Computed values

| formula | space group | system | theory | remark | ¹³⁹La isotropic hyperfine coupling constant [MHz] | b(¹³⁹La) (A∥ = a_iso + 2b) [MHz] |
|---|---|---|---|---|---|---|
| hexagonal La2O3 | P-3m1 | vacancy of O, charge -2, spin 1, on the O site with 4 La at a mean 2.39 Å, about C3v symmetry, nucleus: La with 6 O at 2.37 to 2.85 Å, 3.75 Å from the atom with the most spin, mean of 3 alike | PBEsol on HSE06 geometries | hardly checked against measurements for such a metal; the orbital term is left out, and may be large; the isotropic part lacks core polarization | 38.8 | -6.09 |